Calculated properties

At the r²SCAN+rVV10 level, O diffusion along the coincidence interface of Ir(111) with two sheets of graphene (13:16 surface unit cell match, twist angle 13.9°, graphene strain -0.5% and -0.5%) (remark: the same calculation in r2SCAN missed its lab check; an idealized interface) shows an oxygen interstitial migration energy in the [1̄01] direction of 0.82 eV and an oxygen interstitial migration energy in the [12̄1] direction of 0.82 eV.